GGA-PBEsol run on InGaZnO4 (IGZO) [P2/m], H_i migration, with its cations ordered, path: the lowest for long-range travel along one line, charge +1 (remark: not checked against measurements) finished: migration barrier = 0.27 eV